| formula | symmetry | theory | result |
|---|---|---|---|
| NbPt5 | Cmmm | r2SCAN | elastic modulus c11 355 GPa; elastic modulus c12 223 GPa; elastic modulus c13 213 GPa; elastic modulus c22 355 GPa; elastic modulus c23 216 GPa; elastic modulus c33 350 GPa |
| tetragonal Al₃Ru₄Zr | P4/mmm | r2SCAN | elastic modulus c11 350 GPa; elastic modulus c12 131 GPa; elastic modulus c13 144 GPa; elastic modulus c33 348 GPa; elastic modulus c44 102 GPa; elastic modulus c66 102 GPa |
| cubic MoVW₂ | F4̄3m | r2SCAN | elastic modulus c11 486 GPa; elastic modulus c12 176 GPa; elastic modulus c44 102 GPa |
| Y4RhSeS2 | P2/m | r2SCAN | elastic modulus c46 17.1 GPa |
| rhombohedral Al₇Ca₂Cu₂Y | R3̄m | r2SCAN | elastic modulus c11 145 GPa; elastic modulus c12 39.9 GPa; elastic modulus c13 44.2 GPa; elastic modulus c33 160 GPa; elastic modulus c44 62.4 GPa; elastic modulus c14 -3.2 GPa |
| tetragonal BiHfNbO₆ | P4₂nm | r2SCAN | elastic modulus c11 232 GPa; elastic modulus c12 168 GPa; elastic modulus c13 128 GPa; elastic modulus c33 387 GPa; elastic modulus c44 62.5 GPa; elastic modulus c66 181 GPa |
| orthorhombic O₇SnTi₂Zn₂ | Cmcm | r2SCAN | elastic modulus c11 142 GPa; elastic modulus c12 67.8 GPa; elastic modulus c13 70.6 GPa; elastic modulus c22 72.8 GPa; elastic modulus c23 24.8 GPa; elastic modulus c33 137 GPa |
| monoclinic As₄Ba₃Cu₂ | C2/m | r2SCAN+rVV10 | elastic modulus c44 25.8 GPa; elastic modulus c55 30.7 GPa; elastic modulus c66 26.4 GPa; elastic modulus c15 0.9 GPa; elastic modulus c25 -9.2 GPa; elastic modulus c35 -3.9 GPa |
| tetragonal Mn₂Ni₉Zn | P4/mmm | r2SCAN | elastic modulus c11 259 GPa; elastic modulus c12 155 GPa; elastic modulus c13 158 GPa; elastic modulus c33 249 GPa; elastic modulus c44 139 GPa; elastic modulus c66 137 GPa |
| tetragonal Ba₂GeIrPt | P4/nmm | r2SCAN | elastic modulus c11 108 GPa; elastic modulus c12 46.6 GPa; elastic modulus c13 29.5 GPa; elastic modulus c33 64.0 GPa; elastic modulus c44 9.6 GPa; elastic modulus c66 49.5 GPa |
| triclinic CoSn₂Tb | P1̄ | r2SCAN | elastic modulus c44 17.1 GPa; elastic modulus c55 45.2 GPa; elastic modulus c66 43.9 GPa; elastic modulus c14 7.5 GPa; elastic modulus c15 -0.4 GPa; elastic modulus c16 0.9 GPa |
| InAlCrF6 | C2 | r2SCAN+U | elastic modulus c46 -3.1 GPa |
| monoclinic Bi₂NiO₆Pd | P2₁/c | r2SCAN+U | elastic modulus c11 178 GPa; elastic modulus c12 89.0 GPa; elastic modulus c13 53.8 GPa; elastic modulus c22 181 GPa; elastic modulus c23 88.1 GPa; elastic modulus c33 193 GPa |
| monoclinic Cu₂Ni₂Sc₃ | C2/m | r2SCAN | elastic modulus c44 65.3 GPa; elastic modulus c55 16.9 GPa; elastic modulus c66 35.8 GPa; elastic modulus c15 -5.2 GPa; elastic modulus c25 4.3 GPa; elastic modulus c35 -1.4 GPa |
| minyulite (KAl₂(PO₄)₂(OH)·4H₂O) | - | r2SCAN+rVV10 | elastic modulus c44 33.5 GPa; elastic modulus c55 36.7 GPa; elastic modulus c66 56.6 GPa |
| monoclinic Co₃F₄O₂ | P2₁/c | r2SCAN+U | elastic modulus c44 61.9 GPa; elastic modulus c55 58.6 GPa; elastic modulus c66 96.2 GPa; elastic modulus c15 -4.8 GPa; elastic modulus c25 5.9 GPa; elastic modulus c35 -2.1 GPa |